Relaxed structures from a DFT study of Ca on La's site next to Hf on Al's site in LaAlO3 (R-3c)

They can include metastable forms and reference structures, such as a clean host or a free molecule. Learned potentials proposed many of the starting structures, and made any amorphous part.

A periodic cell (Al31CaHfLa31O96, charge +1, net moment 1 μB), relaxed in HSE06:
160
Lattice="0 0 -13.0697 0 -12.3752 4.3566 -10.7172 6.1876 4.3566" pbc="T T T"
Al 0.001 -6.186 -10.891
O -1.265 -2.223 -9.867
O -1.232 -7.147 -9.799
La -2.674 -4.65 -9.799
O -0.157 -4.671 -9.763
O -2.825 -0.021 -9.783
La -0.004 -0.003 -9.805
O -6.586 2.137 -9.799
La -8.033 4.636 -9.794
O -2.487 -6.18 -7.659
O -4.118 -4.044 -7.656
La -2.674 -1.549 -7.712
O -4.157 0.96 -7.683
La -2.685 -10.816 -7.618
O -1.45 -8.663 -7.598
O -6.778 -3.716 -7.609
O -1.432 -3.69 -7.627
O -5.184 -1.548 -7.635
O -6.823 0.617 -7.605
O -1.46 0.633 -7.582
O -7.849 3.116 -7.645
O -9.465 5.274 -7.619
Al -5.381 0.03 -6.564
Al -0.006 -9.281 -6.532
Al -2.688 -4.683 -6.549
Al -8.034 -4.627 -6.521
O -3.902 -9.907 -5.497
O -3.943 -5.632 -5.487
O -1.238 -5.275 -5.466
O -2.936 -3.185 -5.51
La -5.423 -3.105 -5.502
O -1.116 -0.983 -5.489
O -9.27 -0.637 -5.485
O -3.934 -0.522 -5.545
La -8.054 1.553 -5.464
O -5.552 1.567 -5.451
O -9.289 3.688 -5.469
O -1.234 -10.217 -5.425
O -5.55 -7.762 -5.412
La -2.664 -7.73 -5.441
O -0.155 -7.741 -5.442
O -9.28 -5.56 -5.44
O -6.584 -5.238 -5.39
La -10.713 -3.083 -5.436
O -8.192 -3.097 -5.438
O -6.586 -0.934 -5.424
Al -2.685 -10.822 -4.362
Al -10.716 -6.183 -4.353
Al -5.32 -6.219 -4.359
Al -8.048 -1.551 -4.359
Al -10.714 3.089 -4.368
Al -0.005 -6.19 -4.35
Hf -2.679 -1.581 -4.343
La -5.36 -9.27 -3.273
O -2.532 -9.271 -3.278
La -0.006 -9.267 -3.274
O -1.413 -6.828 -3.272
Ca -2.588 -4.785 -3.301
O -10.551 -4.643 -3.259
O -9.499 -2.162 -3.293
La -10.714 -0.004 -3.272
O -7.897 0.009 -3.284
La -5.44 0.094 -3.259
O -4.105 2.187 -3.264
O -6.784 2.462 -3.267
O -10.534 4.676 -3.347
O -4.107 -7.094 -3.248
O -6.769 -6.768 -3.243
La -8.08 -4.651 -3.244
O -5.105 -4.589 -3.23
O -1.433 -2.602 -3.163
O -6.852 -2.494 -3.228
O -4.276 -2.052 -3.211
O -2.418 0.103 -3.241
O -9.467 2.199 -3.239
Al -8.036 -7.73 -2.176
Al -2.674 -7.709 -2.189
Al -5.43 -3.053 -2.16
Al -8.038 1.545 -2.178
O -3.93 -3.799 -1.231
La -2.663 -10.729 -1.119
O -3.937 -8.644 -1.092
O -6.617 -8.35 -1.088
O -1.256 -8.397 -1.114
O -8.236 -6.2 -1.071
La -5.345 -6.203 -1.08
O -2.814 -6.216 -1.056
La -0.007 -6.2 -1.106
O -6.602 -4.057 -1.082
O -9.275 -3.712 -1.109
La -8.067 -1.542 -1.067
O -0.171 -1.545 -1.085
O -9.288 0.629 -1.09
O -3.925 0.59 -1.105
O -6.603 0.888 -1.12
La -10.64 3.014 -1.103
O -8.177 3.078 -1.072
O -0.167 -10.853 -1.047
O -1.178 -4.057 -1.004
O -5.545 -1.603 -0.994
La -2.653 -1.523 -1.024
Al -5.364 -9.268 -0.005
Al -2.647 -4.683 -0.018
Al -8.041 -4.642 -0.001
Al -5.361 -0.002 0.007
O -4.135 -5.242 1.049
O -2.605 -3.063 0.978
O -1.418 -9.84 1.12
La -8.033 -7.736 1.078
O -5.197 -7.725 1.082
La -2.681 -7.724 1.098
O -6.813 -5.571 1.112
O -9.485 -5.224 1.081
O -7.859 -3.084 1.077
La -5.385 -3.091 1.122
O -9.459 -0.933 1.087
O -4.114 -0.883 1.12
O -6.791 -0.596 1.112
O -1.441 -0.63 1.075
O -10.498 1.528 1.094
La -8.025 1.544 1.104
O -5.193 1.575 1.05
O -6.805 3.729 1.123
O -9.49 4.036 1.064
O -1.462 -5.543 1.161
Al -2.667 -10.789 2.199
Al -10.684 -6.18 2.157
Al -5.361 -6.185 2.172
Al -8.042 -1.544 2.181
Al -2.695 -1.542 2.162
Al -10.703 3.053 2.201
O -9.225 -6.803 3.223
O -3.91 -6.8 3.238
O -9.246 2.488 3.246
O -1.241 -11.435 3.286
La -5.365 -9.272 3.278
O -2.873 -9.289 3.298
O -6.577 -7.122 3.295
La -8.032 -4.635 3.253
O -5.539 -4.64 3.257
O -9.287 -2.486 3.262
O -3.926 -2.477 3.257
O -6.607 -2.181 3.258
O -8.223 -0.011 3.286
La -5.362 0.006 3.263
Al -5.358 -3.1 4.349
Al -8.027 -7.733 4.359
Al -2.679 -7.735 4.357
Al -10.715 -3.083 4.359
Al -8.038 1.549 4.354
O -4.129 -8.322 5.439
La -5.353 -6.192 5.435
O -10.543 -1.508 5.405
La -8.056 -1.541 5.435
O -9.485 0.963 5.442
La -10.716 3.091 5.436
O -7.87 -6.172 5.464
La -10.625 -6.144 5.468
O -9.457 -3.988 5.467
Al -5.357 -9.278 6.533

A periodic cell (Al31CaHfLa31O96), relaxed in HSE06:
160
Lattice="0 0 -13.0697 0 -12.3752 4.3566 -10.7172 6.1876 4.3566" pbc="T T T"
O -1.414 -0.627 -11.964
O -1.281 -2.368 -9.915
O -0.038 -4.749 -9.65
O -2.702 -0.095 -9.675
Al -10.712 6.185 -8.71
O -0.008 -10.719 -7.782
O -2.661 -6.065 -7.82
O -5.394 -1.421 -7.823
O -8.021 3.215 -7.795
La -2.672 -1.556 -7.725
La -2.677 -10.823 -7.611
O -4.102 -8.328 -7.603
La -0.009 -6.205 -7.637
O -6.769 -3.714 -7.599
O -1.405 -3.682 -7.575
O -9.46 0.955 -7.596
O -4.119 0.956 -7.636
La -10.715 3.088 -7.616
O -1.425 -8.44 -7.479
O -4.09 -3.778 -7.483
O -6.795 0.846 -7.48
O -1.428 0.816 -7.499
Al -5.387 0.01 -6.569
Al -0.003 -9.281 -6.538
Al -2.683 -4.688 -6.532
O -3.981 -0.833 -5.706
O -3.932 -10.091 -5.588
O -6.638 -5.467 -5.572
O -1.248 -5.538 -5.63
O -1.164 -0.985 -5.55
O -9.297 -0.819 -5.581
O -6.635 3.793 -5.58
O -1.26 -10.215 -5.464
O -3.985 -5.646 -5.544
La -5.424 -3.154 -5.464
O -6.619 -0.942 -5.461
La -8.051 1.553 -5.454
O -9.308 3.686 -5.497
La -2.68 -7.722 -5.431
O -5.414 -7.858 -5.288
O -8.053 -3.2 -5.306
O -5.356 1.437 -5.29
O -2.705 -3.377 -5.237
Al -2.684 -10.82 -4.365
Al -5.346 -6.186 -4.358
Al -0.021 -6.185 -4.353
Al -8.043 -1.551 -4.357
Al -10.714 3.097 -4.361
Hf -2.68 -1.59 -4.348
O -2.659 0.244 -3.452
O -10.65 4.766 -3.466
O -2.66 -9.183 -3.403
O -5.352 -4.528 -3.435
O -8.017 0.105 -3.413
La -5.372 -9.27 -3.276
La 0 -9.264 -3.271
La -8.032 -4.646 -3.265
O -9.475 -2.16 -3.267
O -4.091 -6.914 -3.156
O -6.765 -6.795 -3.232
O -1.406 -6.816 -3.249
Ca -2.698 -4.776 -3.198
O -4.223 -2.09 -3.165
La -5.439 0.058 -3.241
O -9.441 2.371 -3.155
O -6.765 2.465 -3.243
O -9.44 -6.871 -3.12
O -6.824 -2.286 -3.116
O -1.346 -2.223 -2.999
Al -8.036 -7.732 -2.179
Al -2.678 -7.709 -2.194
Al -5.381 -3.115 -2.156
Al -8.042 1.548 -2.18
O -1.279 -8.566 -1.214
O -9.295 -3.935 -1.241
O -3.936 -3.908 -1.221
O -6.639 0.725 -1.204
O -1.267 0.694 -1.231
La -2.681 -10.736 -1.142
O -3.955 -8.647 -1.119
La -10.7 -6.174 -1.101
La -5.335 -6.18 -1.112
La -0.017 -6.173 -1.109
O -6.621 -4.06 -1.107
O -1.227 -4.03 -1.058
La -8.057 -1.545 -1.09
O -9.313 0.63 -1.117
O -3.957 0.593 -1.136
La -10.652 3.013 -1.106
La -2.692 -1.564 -0.997
O -8.064 2.991 -0.952
O -0.042 -10.944 -0.927
O -8.058 -6.309 -0.918
O -2.696 -6.293 -0.946
O -10.703 -1.67 -0.931
O -5.431 -1.668 -0.894
Al -5.362 -9.269 -0.002
Al -0.001 -9.272 0
Al -8.038 -4.642 -0.002
Al -2.679 -4.642 -0.024
Al -5.365 -0.003 0.004
O -5.37 -7.611 0.921
O -8.021 -2.972 0.915
O -10.693 1.66 0.931
O -5.321 1.655 0.933
O -2.665 -2.999 0.962
O -1.399 -9.84 1.146
La -8.023 -7.734 1.085
La -2.678 -7.717 1.085
O -4.1 -5.257 1.101
O -9.458 -5.22 1.108
La -5.373 -3.11 1.09
O -6.771 -0.59 1.14
La -8.039 1.542 1.09
O -9.446 4.034 1.106
O -4.099 -9.946 1.238
O -1.432 -5.378 1.228
O -6.785 -5.345 1.24
O -9.446 -0.707 1.218
O -4.082 -0.725 1.202
O -6.775 3.911 1.211
Al -2.68 -10.794 2.189
Al -10.685 -6.183 2.15
Al -5.359 -6.187 2.173
Al -0.002 -6.188 2.171
Al -8.043 -1.547 2.177
Al -2.681 -1.546 2.176
Al -10.698 3.072 2.209
Al -5.358 3.095 2.176
O -9.262 -6.993 3.117
O -3.939 -7.03 3.117
O -6.637 -2.406 3.121
O -9.28 2.248 3.123
O -1.257 -7.145 3.237
La -2.685 -4.644 3.246
O -9.312 -2.497 3.226
O -3.948 -2.466 3.247
La -5.369 0.005 3.248
O -6.617 2.138 3.238
La -5.353 -9.266 3.276
La 0 -9.278 3.267
O -6.608 -7.126 3.252
La -8.036 -4.636 3.261
O -2.7 -9.402 3.45
O -5.356 -4.75 3.422
O -8.058 -0.123 3.437
O -10.669 4.523 3.465
Al -8.034 -7.733 4.351
Al -2.68 -7.734 4.356
Al -5.365 -3.091 4.352
Al -8.041 1.545 4.354
O -8.024 -6.08 5.298
O -10.674 -1.424 5.276
La -5.358 -6.195 5.445
La -8.047 -1.545 5.442
La -10.648 -6.157 5.475
O -9.446 -3.813 5.567
Al -8.039 -4.64 6.532
La -8.032 -7.736 7.622
O -9.31 -5.563 7.594

A periodic cell (Al31CaHfLa31O96), relaxed in HSE06:
160
Lattice="0 0 -13.0697 0 -12.3752 4.3566 -10.7172 6.1876 4.3566" pbc="T T T"
La -2.68 1.547 -11.96
O -1.353 -0.653 -11.904
Al -5.357 3.094 -10.89
O -1.341 -2.43 -9.879
O -4.009 2.209 -9.896
La -0.002 -9.269 -9.798
O -2.685 -0.111 -9.651
O -0.026 -4.765 -9.623
Al -2.68 -7.735 -8.709
Al -10.711 6.183 -8.705
O -0.018 -10.706 -7.799
O -2.675 -6.051 -7.834
O -5.409 -1.408 -7.843
O -8.033 3.228 -7.812
La -2.679 -1.562 -7.718
La -0.005 -6.208 -7.624
O -4.035 0.913 -7.555
La -10.712 3.075 -7.612
O -4.026 -8.362 -7.53
O -1.35 -8.376 -7.52
O -6.711 -3.74 -7.543
O -4.028 -3.718 -7.507
O -1.345 -3.705 -7.514
O -9.384 0.922 -7.523
O -6.716 0.916 -7.522
Al -5.39 0.005 -6.564
Al -0.003 -9.282 -6.534
Al -2.68 -4.687 -6.524
Al -8.037 -4.642 -6.533
O -4.042 -5.619 -5.592
O -1.305 -5.604 -5.598
O -4.078 -0.928 -5.649
O -1.261 -0.947 -5.637
O -9.367 3.707 -5.55
O -1.334 -10.182 -5.53
O -6.694 -5.524 -5.535
La -5.427 -3.156 -5.464
O -9.376 -0.892 -5.535
O -6.707 -0.906 -5.532
La -8.045 1.555 -5.454
O -6.694 3.729 -5.544
La -8.025 -7.733 -5.447
La -2.679 -7.719 -5.433
O -5.397 -7.873 -5.263
O -8.039 -3.216 -5.28
O -5.343 1.416 -5.262
O -2.686 -3.399 -5.201
Al -2.68 -10.821 -4.362
Al -5.342 -6.186 -4.352
Al -0.018 -6.185 -4.352
Al -8.044 -1.55 -4.356
Al -10.713 3.097 -4.358
Hf -2.68 -1.593 -4.345
O -2.674 0.257 -3.473
O -10.658 4.78 -3.487
O -2.674 -9.168 -3.422
O -5.366 -4.512 -3.448
O -8.031 0.121 -3.432
La -5.366 -9.274 -3.267
La -8.033 -4.65 -3.256
O -1.343 -11.48 -3.188
O -4.029 -6.855 -3.183
O -6.705 -6.822 -3.173
O -1.344 -6.841 -3.19
Ca -2.682 -4.782 -3.176
O -9.398 -2.193 -3.195
O -6.736 -2.208 -3.16
La -5.437 0.038 -3.232
O -9.379 2.434 -3.18
O -6.704 2.442 -3.181
O -9.378 -6.813 -3.149
O -4.128 -2.123 -3.065
O -1.251 -2.139 -3.052
Al -8.035 -7.735 -2.175
Al -2.68 -7.711 -2.191
Al -8.04 1.546 -2.177
Al -5.381 -3.115 -2.147
O -4.012 -8.631 -1.172
O -1.336 -8.62 -1.179
O -9.369 -4.002 -1.193
O -6.7 -4.027 -1.173
O -4.024 -3.982 -1.157
O -4.017 0.616 -1.189
O -1.329 0.63 -1.196
O -9.37 0.651 -1.172
O -6.698 0.661 -1.173
O -9.351 5.299 -1.186
La -2.68 -10.735 -1.145
La -10.704 -6.173 -1.105
La -5.337 -6.172 -1.111
La -0.022 -6.171 -1.111
O -1.317 -3.998 -1.145
La -8.053 -1.545 -1.09
La -10.649 3.029 -1.108
La -2.681 -1.559 -0.998
O -0.027 -10.959 -0.905
O -8.043 -6.325 -0.895
O -2.685 -6.311 -0.921
O -10.69 -1.686 -0.907
O -5.426 -1.683 -0.864
O -8.048 2.972 -0.924
Al -5.36 -9.273 0.003
Al 0 -9.273 0.004
Al -8.037 -4.643 0.002
Al -2.68 -4.644 -0.019
Al -5.366 -0.005 0.008
Al -8.032 4.638 0.001
O -5.38 -7.598 0.903
O -8.034 -2.96 0.901
O -2.675 -2.985 0.946
O -10.701 1.675 0.91
O -5.332 1.669 0.914
La -8.025 -7.737 1.093
La -2.68 -7.723 1.094
La -10.713 -3.086 1.09
La -5.367 -3.114 1.1
La -8.044 1.537 1.1
O -4.036 -9.884 1.211
O -1.338 -9.87 1.205
O -9.379 -5.256 1.181
O -6.709 -5.281 1.2
O -4.023 -5.293 1.176
O -1.354 -5.308 1.186
O -4.02 -0.666 1.173
O -9.386 -0.648 1.19
O -6.712 -0.613 1.201
O -9.359 3.996 1.186
Al -10.687 -6.183 2.149
Al -2.68 -10.797 2.19
Al -5.358 -6.189 2.176
Al -0.002 -6.19 2.176
Al -8.042 -1.547 2.181
Al -2.68 -1.548 2.18
Al -10.696 3.072 2.21
O -6.684 -7.094 3.188
O -4.013 -7.098 3.166
O -1.331 -7.113 3.175
La -2.68 -4.642 3.246
O -9.37 -2.473 3.176
O -6.697 -2.467 3.156
O -4.006 -2.443 3.197
O -9.36 2.176 3.174
O -6.692 2.171 3.173
La -5.356 -9.268 3.273
La -8.032 -4.633 3.259
La -5.372 0.014 3.251
O -5.344 -4.765 3.446
O -2.685 -9.418 3.472
O -8.044 -0.138 3.461
O -10.66 4.504 3.493
Al -5.364 -3.091 4.355
Al -8.04 1.544 4.358
O -8.036 -6.066 5.281
O -10.687 -1.411 5.259
La -5.356 -6.207 5.447
La -8.051 -1.55 5.45
O -6.695 -8.395 5.528
La -10.642 -6.153 5.482
O -9.387 -3.758 5.539
O -9.366 -5.54 7.547

A periodic cell (Al31CaHfLa31O96, charge +1, net moment 1 μB), relaxed in DD-r2SCAN (22.6% exact exchange):
160
Lattice="0 0 -13.0462 0 -12.3347 4.3487 -10.6821 6.1673 4.3487" pbc="T T T"
O -1.27 -2.25 -9.863
O -1.233 -7.093 -9.767
O -0.109 -4.655 -9.753
La -2.669 -4.639 -9.776
O -3.921 -2.442 -9.783
O -2.769 -0.023 -9.763
O -6.569 2.163 -9.764
Al -2.669 -7.711 -8.696
La -2.667 -1.547 -7.695
O -4.132 0.926 -7.678
La -2.676 -10.777 -7.598
O -1.436 -8.604 -7.571
O -2.528 -6.162 -7.647
O -4.097 -3.995 -7.62
O -1.42 -3.716 -7.63
O -5.215 -1.541 -7.628
O -6.791 0.647 -7.574
O -1.445 0.656 -7.558
La -10.664 3.083 -7.616
O -7.876 3.104 -7.631
O -9.424 5.292 -7.587
Al -5.362 0.023 -6.551
Al -0.002 -9.251 -6.521
Al -5.34 -9.248 -6.523
Al -2.676 -4.671 -6.541
Al -8.005 -4.616 -6.513
Al -10.677 -0.002 -6.522
O -3.926 -0.562 -5.553
O -3.896 -9.907 -5.494
O -3.93 -5.579 -5.46
O -1.238 -5.295 -5.472
O -2.862 -3.186 -5.491
La -5.4 -3.122 -5.471
O -1.117 -0.942 -5.459
O -9.243 -0.664 -5.485
La -8.022 1.547 -5.45
O -1.236 -10.157 -5.405
La -7.996 -7.711 -5.429
O -5.483 -7.731 -5.407
La -2.661 -7.707 -5.429
O -0.105 -7.722 -5.428
O -9.258 -5.512 -5.421
O -6.58 -5.266 -5.419
La -10.675 -3.073 -5.428
O -8.121 -3.09 -5.426
O -6.567 -0.908 -5.401
O -5.478 1.556 -5.435
O -9.264 3.709 -5.443
La -10.68 6.165 -5.438
Al -2.672 -10.79 -4.351
Al -8.02 -1.545 -4.351
Al -10.679 3.076 -4.361
Al -10.672 -6.16 -4.343
Al -5.302 -6.172 -4.335
Al -0.004 -6.172 -4.343
Hf -2.669 -1.58 -4.332
La -5.342 -9.239 -3.272
O -2.557 -9.247 -3.266
La -0.003 -9.239 -3.268
O -6.745 -6.783 -3.253
O -1.405 -6.834 -3.284
Ca -2.6 -4.788 -3.346
O -10.557 -4.624 -3.259
O -9.461 -2.181 -3.299
La -10.68 -0.009 -3.266
O -7.908 0.011 -3.282
La -5.417 0.082 -3.254
O -6.755 2.426 -3.272
O -10.55 4.654 -3.336
O -4.085 -7.064 -3.241
La -8.042 -4.639 -3.246
O -5.118 -4.595 -3.219
O -6.83 -2.449 -3.203
O -4.257 -2.093 -3.223
O -2.469 0.103 -3.231
O -9.428 2.218 -3.223
O -4.086 2.214 -3.241
O -1.421 -2.557 -3.13
Al -8.009 -7.706 -2.172
Al -2.667 -7.68 -2.189
Al -5.419 -3.063 -2.18
Al -8.01 1.536 -2.175
O -3.903 -3.772 -1.178
O -0.125 -10.807 -1.054
La -2.659 -10.698 -1.118
O -3.925 -8.58 -1.071
O -6.599 -8.361 -1.104
O -1.263 -8.374 -1.114
O -8.153 -6.184 -1.065
La -5.338 -6.19 -1.091
O -2.785 -6.154 -1.087
La 0.001 -6.172 -1.108
O -6.577 -4.016 -1.064
O -9.247 -3.737 -1.124
La -8.036 -1.541 -1.068
O -0.113 -1.539 -1.078
O -3.92 0.626 -1.085
O -9.261 0.651 -1.077
O -6.587 0.842 -1.131
La -10.607 3.007 -1.101
O -8.108 3.061 -1.068
O -1.171 -4.011 -0.978
O -5.455 -1.616 -0.993
La -2.621 -1.485 -1.022
Al -5.345 -9.239 -0.002
Al -2.616 -4.669 0.004
Al -8.012 -4.63 0
Al -5.338 -0.007 0.009
O -4.107 -5.258 1.04
O -2.647 -3.054 0.974
O -9.454 3.993 1.047
O -1.408 -9.842 1.101
La -8.007 -7.71 1.078
O -5.228 -7.701 1.08
La -2.676 -7.704 1.097
O -6.78 -5.517 1.127
O -9.446 -5.242 1.063
O -7.884 -3.074 1.072
La -5.379 -3.081 1.138
O -9.42 -0.897 1.101
O -4.087 -0.845 1.134
O -1.423 -0.657 1.064
O -6.758 -0.635 1.092
O -10.511 1.523 1.088
La -8 1.536 1.1
O -5.225 1.567 1.052
O -6.776 3.746 1.133
O -1.446 -5.508 1.167
Al -2.66 -10.75 2.195
Al -10.65 -6.16 2.151
Al -5.342 -6.167 2.169
Al -8.017 -1.541 2.178
Al -2.685 -1.537 2.16
Al -10.666 3.041 2.2
O -9.204 -6.814 3.2
O -3.905 -6.816 3.22
O -6.594 -2.211 3.236
O -9.217 2.444 3.223
O -1.246 -11.438 3.264
O -2.812 -9.258 3.291
La -5.345 -9.243 3.272
O -6.565 -7.074 3.298
La -8.006 -4.623 3.254
O -5.472 -4.631 3.259
O -9.264 -2.446 3.268
O -8.142 -0.013 3.279
La -5.344 0.007 3.259
Al -8.002 -7.71 4.349
Al -5.342 -3.092 4.348
Al -8.009 1.542 4.347
Al -10.68 -3.069 4.351
O -4.106 -8.332 5.417
O -7.895 -6.154 5.441
La -5.34 -6.176 5.435
O -6.753 -3.734 5.434
O -10.548 -1.51 5.403
La -8.024 -1.539 5.429
O -9.446 0.925 5.416
La -10.592 -6.125 5.457
O -9.421 -3.951 5.467

A periodic cell (Al31CaHfLa31O96), relaxed in DD-r2SCAN (22.6% exact exchange):
160
Lattice="0 0 -13.0462 0 -12.3347 4.3487 -10.6821 6.1673 4.3487" pbc="T T T"
O -1.385 -0.665 -11.936
Al -5.34 3.083 -10.87
O -1.298 -2.377 -9.878
O -3.947 2.255 -9.901
La -0.001 -9.246 -9.78
O -2.666 -0.086 -9.669
O -0.011 -4.722 -9.647
Al -2.671 -7.71 -8.695
Al -10.677 6.163 -8.691
O -2.674 -6.061 -7.782
O -5.397 -1.433 -7.785
O -8.017 3.188 -7.757
O -0.026 -10.699 -7.745
La -2.662 -1.551 -7.704
La -2.669 -10.789 -7.597
O -4.061 -8.345 -7.582
La -0.005 -6.186 -7.617
O -6.722 -3.743 -7.581
O -1.378 -3.712 -7.562
O -9.401 0.907 -7.577
O -4.074 0.907 -7.613
La -10.677 3.074 -7.602
O -1.392 -8.402 -7.487
O -4.051 -3.756 -7.487
O -6.743 0.856 -7.487
Al -5.37 0.008 -6.553
Al -0.003 -9.252 -6.522
Al -2.672 -4.675 -6.518
O -4.002 -0.851 -5.666
O -1.265 -5.535 -5.597
O -1.282 -10.142 -5.455
O -3.99 -5.585 -5.526
O -6.638 -5.464 -5.538
O -6.628 -0.897 -5.452
O -1.193 -0.93 -5.542
O -9.295 -0.835 -5.545
O -9.298 3.714 -5.481
O -6.634 3.767 -5.547
La -8.003 -7.711 -5.433
La -2.673 -7.696 -5.419
La -5.403 -3.145 -5.449
La -8.023 1.547 -5.441
O -5.367 -7.82 -5.293
O -8.005 -3.178 -5.311
O -5.317 1.444 -5.295
O -2.666 -3.353 -5.248
Al -2.673 -10.786 -4.354
Al -10.678 3.085 -4.35
Al -5.325 -6.166 -4.345
Al -0.02 -6.166 -4.342
Hf -2.671 -1.586 -4.336
Al -8.017 -1.547 -4.346
O -2.675 -9.165 -3.378
O -5.354 -4.527 -3.406
O -0.005 -4.528 -3.399
O -8.014 0.091 -3.385
O -2.678 0.226 -3.416
O -10.642 4.735 -3.436
La -5.349 -9.242 -3.267
La -8.006 -4.632 -3.255
O -9.416 -2.195 -3.253
O -1.391 -11.5 -3.157
O -4.051 -6.877 -3.164
O -6.719 -6.814 -3.224
O -1.378 -6.834 -3.239
Ca -2.676 -4.766 -3.191
La -5.418 0.048 -3.232
O -9.387 2.377 -3.161
O -6.721 2.419 -3.234
O -9.385 -6.84 -3.133
O -6.771 -2.261 -3.13
O -4.181 -2.13 -3.149
O -1.309 -2.202 -3.017
Al -8.008 -7.708 -2.171
Al -2.669 -7.685 -2.186
Al -8.014 1.542 -2.172
Al -5.363 -3.107 -2.147
O -1.295 -8.55 -1.191
O -9.291 -3.936 -1.211
O -3.951 -3.915 -1.191
O -6.639 0.707 -1.183
O -1.287 0.679 -1.203
O -9.263 5.342 -1.209
La -2.672 -10.705 -1.132
O -3.961 -8.586 -1.115
La -10.668 -6.156 -1.096
La -5.317 -6.157 -1.106
La -0.018 -6.154 -1.103
O -6.627 -4.005 -1.105
O -1.254 -3.978 -1.062
La -8.027 -1.542 -1.082
O -3.967 0.632 -1.126
O -9.303 0.664 -1.111
La -10.62 3.01 -1.098
O -2.663 -6.263 -0.957
La -2.682 -1.562 -0.995
O -8.011 2.991 -0.963
O -0.013 -10.894 -0.942
O -8.007 -6.275 -0.934
O -10.647 -1.652 -0.945
O -5.386 -1.649 -0.908
Al -5.343 -9.24 0.002
Al 0 -9.243 0.002
Al -8.01 -4.628 0.001
Al -2.669 -4.629 -0.021
Al -5.347 -0.004 0.008
O -5.371 -7.602 0.942
O -8.017 -2.978 0.938
O -2.679 -3 0.978
O -5.33 1.636 0.953
O -1.372 -9.855 1.143
La -7.998 -7.709 1.085
La -2.668 -7.694 1.087
O -4.058 -5.281 1.107
O -9.396 -5.249 1.112
La -10.68 -3.071 1.084
La -5.351 -3.1 1.093
O -6.726 -0.63 1.14
La -8.012 1.535 1.093
O -9.385 3.976 1.112
O -4.062 -9.902 1.219
O -6.734 -5.316 1.217
O -1.398 -5.343 1.207
O -9.392 -0.692 1.2
O -4.045 -0.707 1.187
Al -10.649 -6.161 2.148
Al -2.671 -10.759 2.19
Al -5.341 -6.168 2.172
Al -0.001 -6.169 2.171
Al -8.016 -1.542 2.177
Al -2.671 -1.543 2.175
Al -10.663 3.059 2.208
O -3.953 -7.021 3.139
O -6.638 -2.41 3.14
O -9.278 2.224 3.144
O -6.613 -7.062 3.245
O -1.279 -7.08 3.232
La -2.673 -4.63 3.247
O -9.303 -2.448 3.225
O -3.958 -2.421 3.243
La -5.352 0.006 3.249
O -6.622 2.173 3.233
La -5.339 -9.238 3.272
La -8.009 -4.622 3.258
O -2.667 -9.357 3.425
O -5.318 -4.722 3.4
O -8.007 -0.109 3.414
O -10.615 4.52 3.442
Al -8.006 -7.71 4.347
Al -5.346 -3.082 4.348
Al -8.014 1.539 4.35
O -8.018 -6.075 5.311
O -10.664 -1.436 5.291
La -5.339 -6.178 5.437
La -8.021 -1.542 5.434
O -6.724 -8.42 5.54
La -10.613 -6.136 5.468
O -9.39 -3.789 5.541
Al -8.011 -4.626 6.524
O -9.302 -5.507 7.584
